PET-OMAD-S (machine-learned potential) predicts that TiScGe (space group No. 129) has a volume of 18 A^3/atom.
PBEsol+DMFT gives ZnCo<sub>2</sub>Si (space group No. 225) a largest lasting magnetic moment of any d shell in the paramagnetic regime of 0.178 μB, a largest equal-time local magnetic moment of any d shell of 1.324 μB and a mass enhancement m*/m of 1.411.
hybrid DFT (HSE06) gives Nb substituting for Si in Co2HfSi2 (space group I4/mmm) (1 in 10) a DOS within ~0.4 eV of E<sub>F</sub> of 0.346 states/eV per atom.
DFT (r2SCAN) predicts that a neutral Rh vacancy in NbRuRhPt (space group Pmmm) (32-atom cell) has a mean outward relaxation of the nearest neighbours around the defect of -0.033 Å and a greatest distance moved by any host atom of 0.069 Å.
DFT (r2SCAN) gives Zn<sub>2</sub>Zr<sub>4</sub>S (100) (space group No. 12) (13.3 Å thick film) a surface energy σ of 1.9 J/m2.
MS0 predicts that a Bi-for-Ni substitution (BiNi) in Ni<sub>3</sub>Cs<sub>2</sub>S<sub>4</sub> (space group No. 194) (substitution level 1/12) (remark: doubtful: it includes the strain energy of another functional's geometry) has a substitutional energy of 2.3 eV.
hybrid DFT (HSE06) gives FeYF<sub>6</sub> (110) (space group No. 225) (8.7 Å thick film) an ionization energy of 8.0 eV.
DFT (LDA) gives PbTe<sub>2</sub> (001) (space group No. 205) (11.4 Å thick film) (remark: doubtful: it includes the strain energy of another functional's geometry) a surface energy σ of 0.2 J/m2.
DFT-PBEsol predicts that Rh<sub>5</sub>Ti<sub>4</sub>Sc (space group No. 123) has a volume of 15 A^3/atom.
DFT (LDA) gives an In-for-Ge substitution (InGe) (site 4 of 4) in Ge<sub>4</sub>C (space group No. 2) (substitution level 1/24) (remark: doubtful: it includes the strain energy of another functional's geometry) a substitutional energy of 0.9 eV.
r2SCAN+SOC gives a Se-for-N substitution (SeN) in Zr<sub>6</sub>NO (space group No. 148) (substitution level 1/4) a DOS within ~0.4 eV of E<sub>F</sub> of 0.589 states/eV per atom.
DFT-PBEsol gives the (010) surface of Ti2VSi3 (space group Amm2) (5.6 Å film) a DOS within ~0.2 eV of E<sub>F</sub> of 0.771 states/eV per atom.
DFT-PBEsol predicts that La<sub>6</sub>LuYO<sub>2</sub> (space group No. 51) has a volume of 26 A^3/atom.
DFT (r2SCAN) gives neutral antisite Ni on the Si sublattice (NiSi) in dinickel silicide (space group No. 59) (36 atoms per supercell) a mean outward relaxation of the nearest neighbours around the defect of 0.009 Å and a greatest distance moved by any host atom of 0.223 Å.
GAM predicts that a neutral In vacancy (VIn) in InAu<sub>2</sub>AgSb<sub>2</sub> (space group No. 115) (24 atoms per supercell) has a DOS within ~0.4 eV of E<sub>F</sub> of 0.381 states/eV per atom.
hybrid DFT (HSE06) predicts that a neutral N interstitial in Ti2MoPd (space group Fm-3m) (32-atom cell) has a DOS within ~0.4 eV of E<sub>F</sub> of 0.390 states/eV per atom.